| formula | case | method | remark | result |
|---|---|---|---|---|
| rutile TiO2 with 4 La for Ti and 2 O vacancies in 8 formula units | lowest arrangement found, stress-free, space group Cc, the ideal rutile cell's axes a ≤ b | PBEsol on r2SCAN+rVV10 geometries | not checked against measurements; the rutile cell is probably only metastable; the rutile cell is partly reconstructed | average Born effective charge of La along the a axis 4.37 e; site-averaged b-axis Born effective charge of lanthanum 4.37 e; site-averaged BEC of La along c 4.32 e; average Born effective charge of Ti along the a axis 4.39 e; site-averaged b-axis Born effective charge of titanium 4.39 e; site-averaged BEC of Ti along c 5.09 e |
| perovskite-type SrTiO₃ co-doped on the Sr sublattice with 1 La and 1 Na per 4 formula units | lowest arrangement found, stress-free, space group P1, pseudocubic axes a ≤ b ≤ c | PBEsol on r2SCAN+rVV10 geometries | not checked against measurements; its symmetry isn't settled | average Born effective charge of La along the a axis 4.20 e; site-averaged b-axis Born effective charge of lanthanum 4.07 e; site-averaged BEC of La along c 4.18 e; average Born effective charge of Ti along the a axis 7.14 e; site-averaged b-axis Born effective charge of titanium 7.12 e; site-averaged BEC of Ti along c 6.99 e |
| Sr₃Ti₂O₇ in the Ruddlesden-Popper structure with lanthanum on strontium sites and aluminum on titanium sites (1 La and 1 Al in 2 formula units) | lowest arrangement found, stress-free, space group Amm2, the ideal Ruddlesden-Popper cell's axes a ≤ b | PBEsol on r2SCAN+rVV10 geometries | not checked against measurements | average Born effective charge of La along the a axis 3.91 e; site-averaged b-axis Born effective charge of lanthanum 3.91 e; site-averaged BEC of La along c 4.84 e; average Born effective charge of Sr along the a axis 2.46 e; site-averaged b-axis Born effective charge of strontium 2.46 e; site-averaged BEC of Sr along c 2.62 e |
| La-substituted CaTiO₃ perovskite (2 La replacing Ca, 1 Ca vacancy, 8-f.u. cell) | lowest arrangement found, stress-free, space group Pmm2, pseudocubic axes a ≤ b ≤ c | PBEsol on r2SCAN+rVV10 geometries | not checked against measurements | average Born effective charge of La along the a axis 3.85 e; site-averaged b-axis Born effective charge of lanthanum 3.98 e; site-averaged BEC of La along c 4.45 e; average Born effective charge of Ca along the a axis 2.52 e; site-averaged b-axis Born effective charge of calcium 2.56 e; site-averaged BEC of Ca along c 2.54 e |
| perovskite CaTiO₃:La,Sc (2 La_Ca + 2 Sc_Ti per 8 f.u.) | one quasi-random cell, stress-free, space group P1, pseudocubic axes a ≤ b ≤ c | PBEsol on r2SCAN+rVV10 geometries | not checked against measurements | average Born effective charge of La along the a axis 4.19 e; site-averaged b-axis Born effective charge of lanthanum 3.91 e; site-averaged BEC of La along c 4.20 e; average Born effective charge of Ca along the a axis 2.41 e; site-averaged b-axis Born effective charge of calcium 2.64 e; site-averaged BEC of Ca along c 2.46 e |
| rutile TiO₂ with 2 Ti replaced by La and 1 by Mo in a supercell of 8 formula units | lowest arrangement found, stress-free, space group P1, the ideal rutile cell's axes a ≤ b | PBEsol on r2SCAN+rVV10 geometries | not checked against measurements; the rutile cell is partly reconstructed | average Born effective charge of La along the a axis 4.50 e; site-averaged b-axis Born effective charge of lanthanum 4.46 e; site-averaged BEC of La along c 5.08 e; average Born effective charge of Ti along the a axis 4.87 e; site-averaged b-axis Born effective charge of titanium 4.69 e; site-averaged BEC of Ti along c 4.91 e |
| perovskite compound LaScO₃ | (111) film at 0% biaxial strain, space group Pnma, pseudocubic axes a ≤ b ≤ c | PBEsol on r2SCAN+rVV10 geometries | not checked against measurements; functionals give different space groups | average Born effective charge of La along the a axis 3.96 e; site-averaged b-axis Born effective charge of lanthanum 4.31 e; site-averaged BEC of La along c 4.31 e; average Born effective charge of Sc along the a axis 4.05 e; site-averaged b-axis Born effective charge of scandium 4.06 e; site-averaged BEC of Sc along c 4.06 e |